Simulation summary

oxygen ingress at the (10-11) face of ruthenium, θ_O = 15.1 nm⁻² (10 atoms/cell), least-bound atom, IS: lowest subsurface minimum at depth ≤ 2.15 Å, FS: lowest minimum at depth 2.15–4.3 Å, rest of the adlayer still adsorbed
functional: BEEF-vdW + harmonic transition-state theory on rescaled rev-vdW-DF2 geometries and vibrations
remark: not checked against measurements
log₁₀[k(200 °C)/s⁻¹]: -9.8
log₁₀[k(300 °C)/s⁻¹]: -5.8
log₁₀[k(400 °C)/s⁻¹]: -2.9

inward diffusion of Si at the Rh(111) surface, 1.8 Si atoms/nm², from its most stable site on the surface to that 2.15 to 4.3 Å deep
functional: RPBE + harmonic transition-state theory on rescaled rev-vdW-DF2 geometries and vibrations
remark: not checked against measurements; the saddle leads to a state with a displaced host atom
log₁₀[k(200 °C)/s⁻¹]: -14.8
log₁₀[k(300 °C)/s⁻¹]: -10.0
log₁₀[k(400 °C)/s⁻¹]: -6.6

outward diffusion of S at the Nb(110) surface, 1.6 S atoms/nm², from its most stable site up to 2.15 Å deep to that on the surface
functional: rev-vdW-DF2 + harmonic transition-state theory
remark: not checked against measurements; a host atom moved far off its site
log₁₀[k(200 °C)/s⁻¹]: 10.9
log₁₀[k(300 °C)/s⁻¹]: 11.3
log₁₀[k(400 °C)/s⁻¹]: 11.5

outward diffusion of N at the Al-terminated Al3Ti(110) surface, 1.4 N atoms/nm², from its most stable site 2.15 to 5 Å deep to that up to 2.15 Å deep
functional: rev-vdW-DF2 + harmonic transition-state theory
remark: not checked against measurements
log₁₀[k(200 °C)/s⁻¹]: -0.3
log₁₀[k(300 °C)/s⁻¹]: 2.0
log₁₀[k(400 °C)/s⁻¹]: 3.6